Task: estimate the r²SCAN result for La4PdPSe2 [P2/m].
Answer: avg. distance from Se to its 6 NNs 3.097 Å

Task: estimate the r²SCAN result for Cd6S4SeTe [C2].
Answer: avg. distance from Se to its 6 NNs 2.835 Å and avg. distance from Te to its 6 NNs 2.943 Å

Task: estimate the r²SCAN result for MgPb7S7Se [Cm].
Answer: avg. distance from Se to its 6 NNs 2.985 Å and avg. distance from S to its 6 NNs 2.964 Å

Q: What does HSE give for Ba2SrCaSe2S2 [P2/m]?
A: The avg. distance from Se to its 6 NNs is 3.134 Å and the avg. distance from S to its 6 NNs is 3.132 Å.

Task: estimate the GGA-PBEsol result for In8Se3S [Cm].
Answer: avg. distance from Se to its 6 NNs 2.905 Å and avg. distance from S to its 6 NNs 2.836 Å

Q: What does r²SCAN give for MgPb4S2Se3 [P1]?
A: The avg. distance from Se to its 6 NNs is 3.034 Å.

Task: estimate the GGA-PBEsol result for Na2SbScSe4 [P2/m].
Answer: avg. distance from Se to its 6 NNs 2.890 Å

Task: estimate the r²SCAN result for La8Al2Sb2SeS3 [C2/m].
Answer: avg. distance from Se to its 6 NNs 3.097 Å and avg. distance from S to its 6 NNs 3.043 Å